When the F_O defect (5-fold site) in GdFeO3-type TiLaO3 (8.33% F) is calculated with r²SCAN+SOC, the density of states within about 0.4 eV of the Fermi energy is 0.515 states/eV per atom.
We ran r²SCAN on Hf8C2N3 (space group C2/m) and found that its density of states within about 0.4 eV of the Fermi energy is 0.402 states/eV per atom.
When tetragonal AuNiPdMn (space group I-4m2) is calculated with AM05, the density of states within about 0.4 eV of the Fermi energy is 0.938 states/eV per atom and the maximum atom-resolved spin moment is 3.622 μB.
When tetragonal Al4TaTi (space group I-4m2) is calculated with HSE, the density of states within about 0.4 eV of the Fermi energy is 0.383 states/eV per atom.
When the V_Au^0 defect (site 2 of 3) in orthorhombic AlAu5Pd6 (space group Immm) (24-atom cell) is calculated with GGA-PBEsol (remark: doubtful: it relaxed to a cell whose proportions differ from the given one's by over 8%), the density of states within about 0.4 eV of the Fermi energy is 0.581 states/eV per atom.
When tetragonal Pd2Ni3Rh (space group P4/mmm) is calculated with r²SCAN, the density of states within about 0.4 eV of the Fermi energy is 1.082 states/eV per atom, the spin polarisation in the vicinity of the Fermi level is -60.06 % and the maximum atom-resolved spin moment is 0.992 μB.
When the Al_Ga defect in orthorhombic GaMg3 (space group Pmmn) (1 in 8) is calculated with DFT-LDA (remark: doubtful), the density of states within about 0.4 eV of the Fermi energy is 0.389 states/eV per atom.
When rhombohedral Pt2Nb3Ta3 (space group R32) is calculated with HSE, the density of states within about 0.4 eV of the Fermi energy is 0.727 states/eV per atom.
We ran GGA-PBEsol on monoclinic MnV10 (space group C2/m) and found that its density of states within about 0.4 eV of the Fermi energy is 1.391 states/eV per atom.
We ran HSE on the Cu_Ag defect (next to 2 Ag and 10 Au) in orthorhombic Ag3Au13 (space group Amm2) (1 in 6) (remark: doubtful) and found that its density of states within about 0.4 eV of the Fermi energy is 0.225 states/eV per atom.
When 1T-TaS2 (space group P-3m1) is calculated with r²SCAN+rVV10, the density of states within about 0.4 eV of the Fermi energy is 0.439 states/eV per atom.
We ran BEEF-vdW on tetragonal Al5MoNbTi (space group P4/mmm) and found that its density of states within about 0.4 eV of the Fermi energy is 0.630 states/eV per atom.
We ran r²SCAN+rVV10 on Ru4NiAl3Ge2 (space group C2/m) and found that its density of states within about 0.4 eV of the Fermi energy is 0.200 states/eV per atom.
We ran DFT-LDA on C15 Co2Ti (space group Fd-3m) and found that its density of states within about 0.4 eV of the Fermi energy is 1.426 states/eV per atom.
We ran r²SCAN+SOC on the V_Al^0 defect in rhombohedral Al2Ti4HfC3 (space group R-3m) (40-atom cell) and found that its density of states within about 0.4 eV of the Fermi energy is 0.383 states/eV per atom.
When the Au_Rh defect in cubic PtRh3 (space group Pm-3m) (1 in 24) is calculated with GGA-PBEsol, the density of states within about 0.4 eV of the Fermi energy is 1.499 states/eV per atom.
When monoclinic In6PSb5 (space group C2/m) is calculated with r²SCAN, the density of states within about 0.4 eV of the Fermi energy is 0.520 states/eV per atom.
We ran r²SCAN+SOC on the Sr_Ag defect in L12 AgPt3 (1 in 8) and found that its density of states within about 0.4 eV of the Fermi energy is 0.873 states/eV per atom.
When the V_Cu^0 defect in orthorhombic Al8Cu4La (space group Immm) (26-atom cell) is calculated with GGA-PBEsol, the density of states within about 0.4 eV of the Fermi energy is 0.297 states/eV per atom.
When the V_Co^0 defect (6-fold site) in monoclinic Co3Hf2Si4 (space group P21/c) (36-atom cell) is calculated with HSE, the density of states within about 0.4 eV of the Fermi energy is 0.309 states/eV per atom.
When Cu substituting for Pd (11-fold site) in Ca2Pd6Ga (space group C2/m) (1 in 24) is calculated with HSEsol, the density of states within about 0.4 eV of the Fermi energy is 0.260 states/eV per atom.
We ran MGGAC on Li substituting for Ni (next to 3 Fe, 6 Ni and 3 Pd) in Fe2CoPd3Ni2 (space group R3m) (25% Li) and found that its density of states within about 0.4 eV of the Fermi energy is 0.820 states/eV per atom, its spin polarisation in the vicinity of the Fermi level is -62.29 %, its M_tot per cell is 19.45 μB and its maximum atom-resolved spin moment is 3.132 μB.
When CaInGe (space group P63/mmc) is calculated with HSE12, the density of states within about 0.4 eV of the Fermi energy is 0.142 states/eV per atom.
We ran HSE on Chevrel phase Mo6CaS8 and found that its density of states within about 0.4 eV of the Fermi energy is 0.386 states/eV per atom.